With r2SCAN+rVV10, we obtain for Mn2S6Ti in C2/m (under 1 GPa pressure) a mean atomic volume of 18.4 Å³/atom.
Calculations on HgZnS2 in P63mc with PBEsol yield a hole conductivity effective mass (directional harmonic mean) of 0.162 m_0, a Voigt–Reuss–Hill shear modulus of 22.70 GPa, a Young's modulus (Voigt–Reuss–Hill average) of 61.18 GPa, an elastic stiffness coefficient c11 of 92.44 GPa and an elastic stiffness coefficient c12 of 51.16 GPa.